First-principles data

1. the aqueous cleavage of the Si-N bond of Si(NH2)3-N(SiH3)2 (a cluster model of silicon nitride) by water (helped by NH4⁺), 3 further explicit waters, etchant at 1 mol/L, associative path: PBE0-D3(BJ)/SMD//B3LYP-D4 (remark: this method missed its lab check; the change with temperature is unreliable; probably overstates the barrier, as another protonated group would leave first; another path, with a much lower barrier, may be taken instead; ωB97M-V's Si-N barriers are far below those from measured etch rates) log10 of the reaction rate per bond in 1/s from the Eyring equation at 80 °C with 1 M etchant 1.4
2. reaction Ti(CH3CH(CH3)O)2* + H* → Ti(CH3CH(CH3)O)* + CH3CH(CH3)OH* on Al-terminated Al3Ti(110): optB88-vdW//rev-vdW-DF2 (remark: the same calculation in rev-vdW-DF2 missed its lab check; the saddle is only one stage's, and another may be higher; DFT didn't follow the whole path) activation energy E$_{a}$ (reference: reactants adsorbed separately) 2.17 eV
3. low quartz (SiO$_{2}$), K diffusing interstitially, path: the lowest for long-range travel along one line, charge +1: r2SCAN meta-GGA (remark: depends on the cell's size; not checked against measurements) volume of migration, defined as +∂E$_{m}$/∂p 4.0 Å^3, slope of migration energy vs. tensile biaxial strain in the (001) plane -29 meV/%, (∂E$_{m}$/∂ε)_min over orientations, uniaxial stress along [100], tension positive -64 meV/%, max. dE_m/dε over orientations (uniaxial stress ∥ [100], tensile ε > 0) 26 meV/%
4. Sc-substituted wurtzite GaN (41.7% cation-site substitution), (0001) layer biaxially strained by +2%, one Ga$_{28}$Sc$_{20}$N$_{48}$ quasirandom cell, no configurational averaging: DFT-LDA (remark: not checked against measurements) electromechanical coupling coefficient k_t² 31.0 %
5. elementary step CF$_{3}$C(O)CC(O)CF$_{2}$O* + * → CF$_{3}$C(O)CC(O)CFO* + F* on Cu(111): optB88-vdW//rev-vdW-DF2 (remark: the same calculation in rev-vdW-DF2 missed its lab check) transition-state energy relative to the adsorbed reactant 0.24 eV
6. an isolated pair of neutral Li and Sc atoms, lowest electronic state found, head-on collision, by centre-of-mass energy: scalar-relativistic PBE0 (remark: not checked against measurements) turning-point distance for a collision energy of 1000 eV 0.2512 Å, turning-point distance for a collision energy of 3000 eV 0.1353 Å
7. Ru_4 on clean monoclinic ZrO$_{2}$($\bar{1}$11), lowest-energy geometry found, no chemical reaction with the support: r2SCAN+rVV10 (remark: this method missed its lab check) energy per atom above the bulk-metal reference 2.67 eV, cohesive energy per atom of the adsorbed cluster, including its bonding to the surface, vs. free atoms (positive = bound) 4.00 eV, splitting energy into 2-atom + 2-atom adsorbed clusters 2.28 eV
8. polar orthorhombic (Pca21) HfO2 with Al on 6.25% of the cation sites and F on 3.12% of the anion sites, stress-free, one quasi-random Hf30Al2O62F2 cell: r2SCAN+rVV10 mean Al charge state from Bader partitioning, positive for electron loss 2.60 e, mean Hf charge state from Bader partitioning, positive for electron loss 2.73 e, mean O charge state from Bader partitioning, positive for electron loss -1.38 e, mean F charge state from Bader partitioning, positive for electron loss -0.85 e
9. Ge(100)-2×1:H, with a single H on every dimer atom, reaction Ge-H* + SiH3Cl → Ge-Cl* + SiH4, 1.28 nm² periodic slab model: rev-vdW-DF2//r2SCAN+rVV10 (remark: r2SCAN+rVV10 missed its lab check on barriers; a lower path may exist) reaction barrier from the adsorbed state 1.41 eV, transition-state level, with the zero of energy at the separated reactants 1.16 eV
10. C in Fd-3m, interstitial Mg, charge +2, no free-carrier scattering, 1e20 defects/cm³: r2SCAN + T-matrix and Boltzmann transport (remark: this method missed its lab check on dopants that give free carriers) κ$_{ph}$ at T = 200 K 1190 W/(m·K), κ$_{ph}$ at T = 400 K 418 W/(m·K), κ$_{ph}$ at T = 600 K 334 W/(m·K)
11. one Pd atom on defective free-standing monolayer 1H-MoS$_{2}$ (a single V_S in the upper face) under 4% biaxial tension, relaxed adsorption geometry, approach from above: r2SCAN+rVV10 atoms-in-molecules (AIM) charge on Pd -0.20 e, Hirshfeld spin population of Pd, N↑ − N↓ 0.00 Bohr magnetons, total magnetic moment 0 Bohr magnetons, distance of closest approach between Pd and Mo atoms 2.65 Å
12. removal of one chlorine atom from an isolated MoSCl molecule to leave MoS: ωB97M-V//ωB97X-D3(BJ) (remark: not checked against measurements) bond strength (BDE, 0 K) 4.45 eV
13. clean Ru(0001), tricarbonyl(trimethylenemethane)ruthenium adsorbed on a full inhibitor layer of butylphosphonic acid (bound by BuPO3H2 → PC4H10O3* + ½ H2; 5.7 per nm²), 1.57 nm² periodic slab model: optB88-vdW//r2SCAN+rVV10 (remark: not checked against measurements; the reference layer relaxed to a lower form) molecular E$_{ads}$, negative for exothermic adsorption -0.53 eV
14. O-covered TiN(111) (1 ML O in the sites the next N layer would occupy), 1/3 of the O carrying H, reaction O-H* + Mo(cht)(CO)3 → O-Mo(CO)3(cht·H)* (Mo(cht)(CO)3 = tricarbonyl(cycloheptatriene)molybdenum), 0.93 nm² surface unit cell, gas-phase pressure of 10 Pa: transition-state theory on optB88-vdW//r2SCAN+rVV10 (remark: r2SCAN+rVV10 missed its lab check on sticking probabilities; a higher saddle may lie on the way; a lower path may exist; a structure isn't fully relaxed; crowded by its periodic images; with estimated vibrations) log10 of the reverse rate constant in s⁻¹ at 250 °C 3.1
15. ZnTe (zinc telluride), Re$_\text{Zn}$ defect: r2SCAN+rVV10 with HSE06 band edges (remark: a further charge may be stable; a charge may not be stable) upper limit of the stable charge-state range 2 e
16. gaseous RuF⁺, quintet, cation of: ruthenium monofluoride: ωB97X-D3(BJ) Hirshfeld charge on Ru 1.17 e, Hirshfeld charge on F -0.17 e, Hirshfeld N$_{α}$ − N$_{β}$ for the Ru atom 3.62, Hirshfeld N$_{α}$ − N$_{β}$ for the F atom 0.39